Computed values

Crystal; System; Theory; Wiberg bond index of the Ti–N bond to the leaving group
fourth transition state in the aqueous cleavage of the Ti-N bond of Ti(OH)3-NH2 (a cluster model of the oxidised surface of a nitride of Ti) by H2O2 (keeping its O-O bond); "3 further explicit waters, etchant at 1 mol/L, a path on which the metal first binds the new group; at this point: Ti-N breaks"; ωB97M-V/SMD//B3LYP-D4; 0.09